Calculated properties

(0001) surface of GaN with three quarters of the outermost gallium atoms bonded to OH and the remainder to H2O, band of the wag of OH2 bonded to Ga (mixed with the bend of OH bonded to Ga; the lower in wavenumber of 2 such; one mode per cell), 1.0 nm² cell
functional: r2SCAN+rVV10
remark: the slab has an unscreened polarization field
harmonic frequency: 1008 cm-1
harmonic freq. (deuterated, H → D): 744 cm-1

N2H4* → NH2NH* + H* on Mo(110) already carrying 3.6 × 10¹⁴ Br adatoms/cm², 1.12 nm² cell
functional: harmonic transition-state theory on r2SCAN+rVV10//rev-vdW-DF2
remark: the same calculation in rev-vdW-DF2 missed its lab check on clean surfaces' barriers; any barrier to entering the layer is left out
log10 of the reactive sticking coefficient at 300 °C, neglecting site blocking by the layer: 0.0

gas-phase ion-pair formation e⁻ + Fe(C4H6) → Fe⁻ + 1,3-C4H6⁺ + e⁻, ligand: butadiene
functional: PBE0-D3(BJ)//ωB97X-D3(BJ)
remark: not checked against measurements
thermodynamic energy threshold E_thr at 0 K: 9.63 eV

ScIrGe in Pnma, r2SCAN structure, axes b < a < c
functional: HSE06 + Boltzmann transport with a constant relaxation time
remark: the same calculation in r2SCAN missed its lab check on Hall coefficients for a constant mean free path; its Fermi surface is small, so slight doping could change this greatly; the mean Hall coefficient's sign depends on the scattering that is assumed
ordinary low-field Hall coefficient RH for B ∥ a at 295 K (negative for electrons): 111 ×10⁻¹⁰ m³/C
ordinary Hall coefficient R0 at 295 K in a weak field parallel to b (negative for electron-like carriers): 75.7 ×10⁻¹⁰ m³/C
low-field ordinary Hall coefficient RH at 295 K for B ∥ c: 4.95 ×10⁻¹⁰ m³/C
low-field ordinary Hall constant at 295 K, averaged over field directions (positive if hole-like): 63.9 ×10⁻¹⁰ m³/C

coherent epitaxial Nb layer on the clean WC(0001) surface with W as the outermost substrate layer
functional: DFT (PBEsol)
remark: the same calculation in r2SCAN+rVV10 missed its lab check on wetting
film growth energy per atom for ML 1 with unstrained bulk metal as the reference (negative sign = wetting): -0.07 eV
incremental formation energy per atom of layer 2 vs. unstrained bulk metal: 0.08 eV
incremental formation energy per atom of layer 3 vs. unstrained bulk metal: 0.08 eV
surface energy change Δγ at 1 ML, with the film metal referenced to its bulk: -0.14 J/m²

clean Si0.75Ge0.25(001)-(2×1), reaction Si2H6(g) → Si2H5* + H* (dissociative adsorption) at the two atoms of one dimer (bare Si and bare Si), 2.41 nm² cell
functional: r2SCAN+rVV10
remark: one random arrangement of the alloy
ZPE(TS) − ZPE(adsorbed state): -0.02 eV
difference in zero-point energy between the transition state and the separated reactants: 0.00 eV
change in the pre-reaction adsorption energy on including ZPE: 0.02 eV
ΔZPE of reaction (separated reactants → product): 0.04 eV

gaseous Ir(OH)⁻, quartet, anion of: hydroxoiridium
functional: ωB97X-D3(BJ)
remark: a ground state's spin is unsure
Ir–O interatomic distance: 2.015 Å

α-quartz SiO2(0001) with a surface F density of 9.7 nm⁻², etch step (*O)SiF3 + CF2(g) → SiF3-CF2-*O (CF2 inserting into the Si-O back bond; once the site has reacted with 1 HF), 1.44 nm² cell
functional: r2SCAN+rVV10
remark: not checked against measurements
reactant adsorption energy (negative if bound): -0.26 eV
ΔE (separated reactants → product): -0.65 eV

Cl at an interstitial site in amorphous In-Ga-Zn oxide (In:Ga:Zn = 1:3:2 at. ratio), at a site where it rests at charge -1 as a chloride ion, with Cl bonded to Zn at 2.37 Å, Ga at 2.60 Å, In at 2.89 Å, Fermi level at the conduction band minimum, against ½Cl2
functional: DFT (r2SCAN)
remark: a learned potential made the glass; not checked against measurements; one site in one model
E_form, charge state -1: -1.52 eV

an isolated pair of neutral Rh and Pb atoms, lowest electronic state found, relative to the separate atoms
functional: scalar-relativistic PBE0
remark: not checked against measurements; lacks spin-orbit coupling, which matters here
interaction potential at an internuclear distance of 1.1 Å: 198.7 eV
interaction potential at an internuclear distance of 1.2 Å: 129.6 eV
interaction potential at an internuclear distance of 1.3 Å: 84.88 eV
interaction potential at an internuclear distance of 1.4 Å: 54.78 eV
interaction potential at an internuclear distance of 1.5 Å: 34.48 eV
interaction potential at an internuclear distance of 1.6 Å: 21.09 eV

Si–C bond-breaking reaction between H2O and the organosilicate low-k model compound Si(OSiH3)3-CH3 in the aqueous phase, 3 further explicit waters, in pure water, associative path
functional: r2SCAN-D4/SMD//B3LYP-D4
remark: this method missed its lab check; the change with temperature is unreliable
log10 of the pseudo-first-order Eyring rate constant per bond in s⁻¹ at 80 °C in pure water: -16.2
log10 of the pseudo-first-order Eyring rate constant per bond in s⁻¹ at 160 °C in pure water: -12.7

wurtzite AlN in P63mc, Pd on Al's site
functional: hybrid DFT (HSE06)
PL FWHM (300 K, electron capture, initial charge 0): 0.54 eV